DFT results

Calculations on In12C2P3N (#1) ((001) plane strained biaxially by +1.2%) with DFT-PBEsol yield a volume of 20.3 Å³/atom.

With DFT-r2SCAN, we obtain for Nb3Hf3Ge2Si (#189) (remark: doubtful: two programs disagree under PBEsol) an extinction coefficient at 589 nm of 3.802.

With DFT (LDA), we obtain for HgIn4S3 (#13) a density of states within about 0.4 eV of the Fermi level of 0.288 states/eV per atom.

With MACE-MPA-0 (machine-learned potential), we obtain for Al2La4O (#139) a lowest optical phonon at the zone centre (negative if imaginary) of 26.79 cm⁻¹.

Calculations on Ni3Pt4W (#139) with PET-OMat-S (machine-learned potential) yield an elastic constant C44 of 110.3 GPa, a Poisson's ratio (Hill average) of 0.328, a longitudinal speed of sound in a polycrystal of 4.524 km/s, a transverse speed of sound in a polycrystal of 2.289 km/s and an elastic Debye temperature of 317.7 K.

Calculations on Sr4RhAg3 (R-3m) (on the lattice of Ca4RhAg3) with PET-MAD-S 1.6 (machine-learned potential) yield a shear modulus (Hill average) of 23.56 GPa, a Young's modulus (Hill average) of 63.55 GPa, an elastic constant C11 of 104.5 GPa, an elastic constant C12 of 55.74 GPa, an elastic constant C13 of 49.55 GPa and an elastic constant C33 of 111.5 GPa.

Calculations on VIrCoGa (F-43m) with PBEsol+DMFT yield a calculated band gap of 0.00 eV.

When CoPt3 (L1_2 ordered, Pm-3m) is measured, the ordered moment is 1.64 μB (for Co, bulk, chemically ordered, polarized neutron scattering). With SOGGA11, we obtain for CoPt3 (C2/m) (spins parallel) a density of states within about 0.4 eV of the Fermi level of 1.259 states/eV per atom, a spin polarisation near the Fermi level of -28.43 % and a largest spin moment on one atom of 1.993 μB.

With DFT-HSE06, we obtain for MgCa4Te5 (#166) (at a pressure of 1.5 GPa) a change in volume of -3.323 %.

Calculations on C2H8IN (#12) (at a pressure of 1.5 GPa) with r²SCAN+D3(BJ) yield a lowest optical phonon at the zone centre (negative if imaginary) of 36.32 cm⁻¹.

Calculations on AlPS2Se2 (#1) with AM05 yield a volume of 24.8 Å³/atom.

With PET-OMAD-S (machine-learned potential), we obtain for Ag3Ta (#139) (in the TaPd3 lattice) an elastic constant C11 of 290.6 GPa, an elastic constant C12 of 291.0 GPa, an elastic constant C13 of 228.8 GPa, an elastic constant C33 of 273.1 GPa and an elastic constant C44 of 89.43 GPa.

With DFT-HSE06, we obtain for Cu2TiS3 (Cc) (on the lattice of Cu2SnS3) a calculated smallest direct gap of 1.607 eV.

With DFT-PBEsol, we obtain for Cr4CP3 (#5) a density of states within about 0.4 eV of the Fermi level of 0.683 states/eV per atom.

With DFT-PBEsol, we obtain for FeMnS3 (P21/m) a magnetic moment of 0.67 μB/atom.

With AM05, we obtain for AlPtLaGe (#63) (remark: doubtful: it includes the strain energy of another functional's geometry) a formation energy of -1.00 eV/atom.

Calculations on SrSiF6 (R-3) with DFT (LDA) yield a hole mass (harmonic mean over directions) of 3.572 m_e.

With DFT-PBEsol, we obtain for Cr10WRe (#2) (biaxially strained by +3% in the (001) plane, cell otherwise fixed) a density of states within about 0.4 eV of the Fermi level of 0.952 states/eV per atom, an energy relative to the unstrained cell of 41.87 meV/atom and a mean in-plane stress, positive in tension of 17.47 GPa.

With DFT (LDA), we obtain for Re3Se2Te4 (#187) a density of states within about 0.2 eV of the Fermi level of 1.079 states/eV per atom and a largest spin moment on one atom of 0.001 μB.

With DFT-HSE06, we obtain for Sc2STe2 (#166) a calculated band gap of 0.48 eV.

Calculations on Bi7SbS12 (#6) with rev-vdW-DF2 yield an electron effective mass of 0.43 m_e.

With rev-vdW-DF2, we obtain for VSiSe (#129) (in the NbSiSe lattice) a density of states within about 0.2 eV of the Fermi level of 0.577 states/eV per atom.

With RS-DDH, we obtain for C5H4F2OS2 (#15) (biaxially strained by +1.5% in the (100) plane, cell otherwise fixed) a calculated band gap of 6.45 eV.

Calculations on CoAuSn6 (R-3) with DFT-r2SCAN yield a density of states within about 0.2 eV of the Fermi level of 0.504 states/eV per atom.